{"compound": "SiC", "space_group": "P63mc", "system": "interstitial Li at the C core of the basal 90° Shockley partial, 4H polytype, Burgers vector 1/3⟨1-100⟩, line along ⟨11-20⟩, glide plane (0001), core structure: glide set, with the single-period reconstruction, one defect per 12.3 Å of line", "method": "DFT-r2SCAN", "nearest-neighbor distance of Li at the dislocation core, charge state +1 [angstrom]": 1.90, "Löwdin atomic charge of Li at the dislocation core (defect charge state +1) [e]": 0.78, "distance from the dislocation core center to the most stable site, q = +1 [angstrom]": 3.5, "ΔV/V (Voronoi) of its most favorable site in the clean core (q = +1) [%]": 3.0}